At the LAK on r2SCAN geometries level, an O atom (bonded to 1 In and 2 Ga; 3.72 Å from the defect) at an O vacancy holding one H (charge +1; as H on metal; the missing O was bonded to 1 In and 3 Ga; nearest metals Ga at 1.9 Å, Ga at 2.1 Å, Ga at 2.5 Å, In at 2.5 Å and Ga at 3.2 Å) in In-Ga-Zn oxide (amorphous, 1:4:1 metal atomic ratio) (remark: such values missed their lab check; a learned potential made the glass; the sign means little, as η is near 1) shows an electric quadrupole coupling constant C_Q of the O-17 nucleus of -5.68 MHz. According to HSE06 on r2SCAN geometries, an O atom (bonded to 3 In and 1 Ga; to 2 In and 1 Ga without the defect; 2.91 Å from the defect) at an O vacancy holding one H (charge +1; as H on metal; the missing O was bonded to 1 In and 2 Ga; nearest metals In at 1.6 Å, Ga at 1.9 Å, Ga at 3.2 Å, In at 3.2 Å and Ga at 3.3 Å) in a-InGaO (In:Ga = 2:1) (remark: such values missed their lab check; a learned potential made the glass; includes a lasting rearrangement of the glass) has an electric quadrupole coupling constant C_Q of the O-17 nucleus of 2.34 MHz. At the DFT-r2SCAN level, an O atom (bonded to 2 In and 2 Zn; 3.81 Å from the defect) at an O vacancy holding one H (charge +1; as H on metal; the missing O was bonded to 3 In; nearest metals In at 1.9 Å, In at 2.3 Å, In at 2.6 Å, Zn at 3.3 Å and Zn at 3.3 Å) in a-InZnO (In:Zn = 1:1) (remark: such values missed their lab check; a learned potential made the glass; includes a lasting rearrangement of the glass) shows an electric quadrupole coupling constant C_Q of the O-17 nucleus of -1.26 MHz and a quadrupole asymmetry parameter η of 0.66. At the LAK on r2SCAN geometries level, an O atom (bonded to 3 In and 1 Zn; 3.13 Å from the defect) at an O vacancy holding one H (charge -1; as H on metal; the missing O was bonded to 2 In and 2 Zn; nearest metals Zn at 1.8 Å, In at 2.3 Å, In at 2.4 Å, Zn at 2.7 Å and Zn at 3.6 Å) in a-InZnO (In:Zn = 1:5) (remark: such values missed their lab check; a learned potential made the glass; it may ionize in a larger cell; metals trap two of the electrons, and in HSE06 such forms are almost never as stable as charge +1; the sign means little, as η is near 1) shows an electric quadrupole coupling constant C_Q of the O-17 nucleus of -2.22 MHz. At the r2SCAN with semicore states level, an O atom (bonded to 3 Ga at 1.87 to 1.92 Å) in non-crystalline Ga₂O₃ (defect-free quenched configuration #7) (remark: such values missed their lab check; a learned potential made the glass) shows an electric quadrupole coupling constant C_Q of the O-17 nucleus of 5.75 MHz. According to DFT-r2SCAN, an O atom (bonded to 1 In, 1 Ga and 2 Zn; to 1 In, 1 Ga and 1 Zn without the defect; 3.91 Å from the defect) at an O vacancy holding two H (charge 0; as two H on metals; the missing O was bonded to 2 Ga and 1 Zn; nearest metals Ga at 1.7 Å, Zn at 2.6 Å, Ga at 2.6 Å, Ga at 3.1 Å and Ga at 3.1 Å) in In-Ga-Zn oxide (amorphous, 1:2:1 metal atomic ratio) (remark: such values missed their lab check; a learned potential made the glass; includes a lasting rearrangement of the glass) has an electric quadrupole coupling constant C_Q of the O-17 nucleus of 4.45 MHz and a quadrupole asymmetry parameter η of 0.51. According to HSE06 on r2SCAN geometries, an O atom (neighbours In at 2.11 Å (which has 5 O), In at 2.25 Å (6 O), In at 2.30 Å (5 O), In at 2.34 Å (6 O); 2.25 Å from the defect) at an O vacancy (charge +2; the missing O was bonded to 4 In; nearest metals In at 2.3 Å, In at 2.7 Å, In at 2.7 Å, In at 2.8 Å and In at 3.4 Å) in a-InZnO (In:Zn = 5:1) (remark: such values missed their lab check; a learned potential made the glass; the sign means little, as η is near 1) has an electric quadrupole coupling constant C_Q of the O-17 nucleus of 2.67 MHz and a quadrupole asymmetry parameter η of 0.92. According to DFT-r2SCAN, an O atom (bonded to 1 In and 2 Ga; 2.17 Å from the defect) at an O vacancy holding two H (charge +2; as one H on metal and a hydroxyl; the missing O was bonded to 1 In and 2 Ga; nearest metals Ga at 1.8 Å, Ga at 1.9 Å, In at 2.5 Å, Ga at 3.2 Å and Ga at 3.6 Å) in amorphous In-Ga oxide (In:Ga = 1:5) (remark: such values missed their lab check; a learned potential made the glass) has an electric quadrupole coupling constant C_Q of the O-17 nucleus of 6.55 MHz and a quadrupole asymmetry parameter η of 0.29. At the r2SCAN with semicore states level, an O atom (bonded to 3 In and 1 Zn at 2.08 to 2.36 Å) in a-InZnO (In:Zn = 2:1) (defect-free quenched configuration #5) (remark: such values missed their lab check; a learned potential made the glass) shows an electric quadrupole coupling constant C_Q of the O-17 nucleus of 3.17 MHz. At the DFT-r2SCAN level, an O atom (bonded to 2 In and 2 Ga; 2.72 Å from the defect) at an O vacancy holding two H (charge 0; as two H on metals; the missing O was bonded to 3 Ga; nearest metals Ga at 1.9 Å, Ga at 2.3 Å, Ga at 2.4 Å, Ga at 2.9 Å and Ga at 3.0 Å) in a-InGaO (In:Ga = 1:2) (remark: such values missed their lab check; a learned potential made the glass) shows an electric quadrupole coupling constant C_Q of the O-17 nucleus of -1.54 MHz and a quadrupole asymmetry parameter η of 0.65. At the LAK on r2SCAN geometries level, an O atom (bonded to 2 Ga; 3.43 Å from the defect) at an O vacancy (charge 0; the missing O was bonded to 2 In and 1 Ga; nearest metals In at 1.3 Å, In at 1.8 Å, Ga at 2.9 Å, Zn at 3.3 Å and Zn at 3.5 Å) in In-Ga-Zn oxide (amorphous, 1:3:2 metal atomic ratio) (remark: such values missed their lab check; a learned potential made the glass) shows an electric quadrupole coupling constant C_Q of the O-17 nucleus of -4.58 MHz. According to DFT-r2SCAN, an O atom (bonded to 1 In and 3 Zn; to 1 In and 2 Zn without the defect; 3.65 Å from the defect) at interstitial H (charge -1; as a hydroxyl; nearest metals Zn at 2.5 Å, In at 2.5 Å, Zn at 2.5 Å, Zn at 2.6 Å and In at 2.7 Å) in In-Ga-Zn oxide (amorphous, 2:1:3 metal atomic ratio) (remark: such values missed their lab check; a learned potential made the glass; it may ionize in a larger cell; metals trap two of the electrons, and in HSE06 such forms are almost never as stable as charge +1) has an electric quadrupole coupling constant C_Q of the O-17 nucleus of -3.05 MHz and a quadrupole asymmetry parameter η of 0.46. According to r2SCAN with semicore states, an O atom (bonded to 2 In and 2 Zn at 2.08 to 2.20 Å) in a-InZnO (In:Zn = 1:2) (defect-free quenched configuration #6) (remark: such values missed their lab check; a learned potential made the glass) has an electric quadrupole coupling constant C_Q of the O-17 nucleus of -2.76 MHz. According to LAK on r2SCAN geometries, an O atom (bonded to 3 In; 3.08 Å from the defect) at an O vacancy (charge 0; the missing O was bonded to 2 In and 1 Ga; nearest metals In at 1.7 Å, Ga at 1.8 Å, In at 2.6 Å, Zn at 3.7 Å and Ga at 3.8 Å) in In-Ga-Zn oxide (amorphous, 10:1:1 metal atomic ratio) (remark: such values missed their lab check; a learned potential made the glass) has an electric quadrupole coupling constant C_Q of the O-17 nucleus of 4.99 MHz. At the DFT-r2SCAN level, an O atom (bonded to 3 In; 3.40 Å from the defect) at interstitial H (charge -1; as a hydroxyl; nearest metals In at 2.6 Å, In at 2.7 Å, In at 2.7 Å, In at 2.8 Å and In at 2.9 Å) in amorphous In2O3 (remark: such values missed their lab check; a learned potential made the glass; it may ionize in a larger cell; metals trap two of the electrons, and in HSE06 such forms are almost never as stable as charge +1; includes a lasting rearrangement of the glass) shows an electric quadrupole coupling constant C_Q of the O-17 nucleus of 4.26 MHz and a quadrupole asymmetry parameter η of 0.54. At the DFT-r2SCAN level, an O atom (bonded to 2 In and 1 Ga; 2.99 Å from the defect) at interstitial H (charge -1; as H on metal; nearest metals Ga at 1.5 Å, Ga at 1.7 Å, Ga at 2.9 Å, In at 3.0 Å and In at 3.3 Å) in a-InGaO (In:Ga = 1:1) (remark: such values missed their lab check; a learned potential made the glass; usually not the lowest form at this charge) shows an electric quadrupole coupling constant C_Q of the O-17 nucleus of 4.81 MHz and a quadrupole asymmetry parameter η of 0.41. According to LAK on r2SCAN geometries, an O atom (bonded to 2 In and 2 Zn; 3.22 Å from the defect) at an O vacancy (charge +2; the missing O was bonded to 2 In and 2 Zn; nearest metals Zn at 2.3 Å, In at 2.3 Å, In at 2.3 Å, Zn at 2.8 Å and Zn at 3.2 Å) in amorphous In-Ga-Zn oxide (In:Ga:Zn = 1:1:2) (remark: such values missed their lab check; a learned potential made the glass) has an electric quadrupole coupling constant C_Q of the O-17 nucleus of 1.71 MHz. At the DFT-r2SCAN level, an O atom (bonded to 3 In and 1 Zn; 3.24 Å from the defect) at an O vacancy holding one H (charge +1; as H on metal; the missing O was bonded to 2 In, 1 Ga and 1 Zn; nearest metals In at 2.0 Å, In at 2.1 Å, Ga at 2.7 Å, Zn at 2.9 Å and Zn at 3.0 Å) in In-Ga-Zn oxide (amorphous, 3:2:1 metal atomic ratio) (remark: such values missed their lab check; a learned potential made the glass; the sign means little, as η is near 1) shows an electric quadrupole coupling constant C_Q of the O-17 nucleus of -3.15 MHz and a quadrupole asymmetry parameter η of 1. According to HSE06 on r2SCAN geometries, an O atom (bonded to 3 In; 1.72 Å from the defect) at interstitial H (charge +1; as a hydroxyl; nearest metals In at 2.3 Å, In at 2.6 Å, In at 2.7 Å, In at 2.9 Å and In at 3.3 Å) in In-Ga-Zn oxide (amorphous, 3:1:1 metal atomic ratio) (remark: such values missed their lab check; a learned potential made the glass; includes a lasting rearrangement of the glass) has an electric quadrupole coupling constant C_Q of the O-17 nucleus of 4.35 MHz. At the HSE06 on r2SCAN geometries level, an O atom (bonded to 4 In; 2.97 Å from the defect) at interstitial H (charge +1; as a hydroxyl; nearest metals Ga at 2.7 Å, Ga at 2.7 Å, In at 2.8 Å, In at 2.8 Å and In at 3.0 Å) in amorphous In-Ga-Zn oxide (In:Ga:Zn = 4:1:1) (remark: such values missed their lab check; a learned potential made the glass) shows an electric quadrupole coupling constant C_Q of the O-17 nucleus of -1.66 MHz. At the LAK on r2SCAN geometries level, an O atom (bonded to 3 In and 1 Ga at 1.90 to 2.29 Å) in In-Ga-Zn oxide (amorphous, 5:1:6 metal atomic ratio) (defect-free quenched configuration #6) (remark: such values missed their lab check; a learned potential made the glass) shows an electric quadrupole coupling constant C_Q of the O-17 nucleus of -1.95 MHz. According to r2SCAN with semicore states, an O atom (bonded to 4 Zn at 1.94 to 2.12 Å) in amorphous Ga-Zn oxide (Ga:Zn = 1:5) (defect-free, quenched sample 7) (remark: such values missed their lab check; a learned potential made the glass) has an electric quadrupole coupling constant C_Q of the O-17 nucleus of -2.41 MHz. At the DFT-r2SCAN level, an O atom (neighbours Ga at 1.81 Å (which has 4 O), Zn at 1.90 Å (4 O), Zn at 2.00 Å (3 O); 3.02 Å from the defect) at an O vacancy (charge 0; the missing O was bonded to 2 In, 1 Ga and 1 Zn; nearest metals Zn at 1.4 Å, In at 1.8 Å, In at 2.3 Å, Ga at 2.7 Å and Ga at 3.8 Å) in In-Ga-Zn oxide (amorphous, 2:3:1 metal atomic ratio) (remark: such values missed their lab check; a learned potential made the glass) shows an electric quadrupole coupling constant C_Q of the O-17 nucleus of 4.55 MHz and a quadrupole asymmetry parameter η of 0.20. At the HSE06 on r2SCAN geometries level, an O atom (neighbours In at 2.02 Å (which has 5 O), In at 2.16 Å (5 O), In at 2.24 Å (4 O); 3.88 Å from the defect) at an O vacancy holding one H (charge -1; as H on metal; the missing O was bonded to 3 In and 1 Ga; nearest metals Ga at 1.8 Å, In at 2.2 Å, In at 2.4 Å, In at 2.5 Å and Ga at 3.4 Å) in In-Ga-Zn oxide (amorphous, 2:1:2 metal atomic ratio) (remark: such values missed their lab check; a learned potential made the glass; it may ionize in a larger cell; metals trap two of the electrons, and in HSE06 such forms are almost never as stable as charge +1) shows an electric quadrupole coupling constant C_Q of the O-17 nucleus of -2.88 MHz and a quadrupole asymmetry parameter η of 0.73. At the HSE06 on r2SCAN geometries level, an O atom (bonded to 3 In; 3.22 Å from the defect) at interstitial H (charge -1; as H on metal; nearest metals Zn at 1.7 Å, In at 1.8 Å, In at 2.8 Å, In at 2.8 Å and Ga at 3.4 Å) in In-Ga-Zn oxide (amorphous, 3:1:2 metal atomic ratio) (remark: such values missed their lab check; a learned potential made the glass; usually not the lowest form at this charge) shows an electric quadrupole coupling constant C_Q of the O-17 nucleus of 4.87 MHz. At the HSE06 on r2SCAN geometries level, an O atom (bonded to 2 Ga and 1 Zn; 3.68 Å from the defect) at interstitial H (charge -1; as a hydroxyl; nearest metals Zn at 2.4 Å, Ga at 2.4 Å, Zn at 2.4 Å, Zn at 2.6 Å and Ga at 3.2 Å) in a-GaZnO (Ga:Zn = 1:1) (remark: such values missed their lab check; a learned potential made the glass; metals trap two of the electrons; includes a lasting rearrangement of the glass) shows an electric quadrupole coupling constant C_Q of the O-17 nucleus of 4.95 MHz. At the LAK on r2SCAN geometries level, an O atom (bonded to 2 In and 1 Ga at 1.89 to 2.12 Å) in In-Ga-Zn oxide (amorphous, 2:1:1 metal atomic ratio) (defect-free quenched configuration #8) (remark: such values missed their lab check; a learned potential made the glass) shows an electric quadrupole coupling constant C_Q of the O-17 nucleus of 4.45 MHz. According to LAK on r2SCAN geometries, an O atom (bonded to 1 Ga and 3 Zn at 1.92 to 2.16 Å) in a-GaZnO (Ga:Zn = 2:1) (defect-free quenched configuration #4) (remark: such values missed their lab check; a learned potential made the glass; the sign means little, as η is near 1) has an electric quadrupole coupling constant C_Q of the O-17 nucleus of -1.41 MHz. According to LAK on r2SCAN geometries, an O atom (bonded to 1 In and 3 Zn; 3.00 Å from the defect) at an O vacancy with one H 3.8 Å away (charge -1; as H on metal; the missing O was bonded to 1 In, 1 Ga and 2 Zn; the metals nearest to the vacant site are Zn at 1.6 Å, In at 1.6 Å, Zn at 2.1 Å, Zn at 2.4 Å and Ga at 2.9 Å) in In-Ga-Zn oxide (amorphous, 1:1:4 metal atomic ratio) (remark: such values missed their lab check; a learned potential made the glass; it may ionize in a larger cell; metals trap two of the electrons, and in HSE06 such forms are almost never as stable as charge +1) has an electric quadrupole coupling constant C_Q of the O-17 nucleus of -0.98 MHz. At the DFT-r2SCAN level, an O atom (bonded to 1 In and 2 Ga; 3.69 Å from the defect) at an O vacancy (charge +2; the missing O was bonded to 1 In and 2 Ga; nearest metals Ga at 2.0 Å, In at 2.6 Å, Zn at 2.8 Å, Ga at 2.8 Å and Ga at 3.2 Å) in InGaZnO₄ (amorphous, low density, 5.24 g/cm³) (remark: such values missed their lab check; a learned potential made the glass; includes a lasting rearrangement of the glass) shows an electric quadrupole coupling constant C_Q of the O-17 nucleus of 5.24 MHz and a quadrupole asymmetry parameter η of 0.63. At the DFT-r2SCAN level, an O atom (bonded to 1 Ga and 2 Zn; 2.62 Å from the defect) at an O vacancy with one H 3.8 Å away (charge -1; as H on metal; the missing O was bonded to 2 Ga and 1 Zn; the metals nearest to the vacant site are Zn at 1.7 Å, Ga at 1.8 Å, Zn at 2.1 Å, Zn at 2.4 Å and Zn at 2.8 Å) in amorphous Ga-Zn oxide (Ga:Zn = 1:2) (remark: such values missed their lab check; a learned potential made the glass; metals trap two of the electrons, and in HSE06 such forms are almost never as stable as charge +1) shows an electric quadrupole coupling constant C_Q of the O-17 nucleus of 4.05 MHz and a quadrupole asymmetry parameter η of 0.68.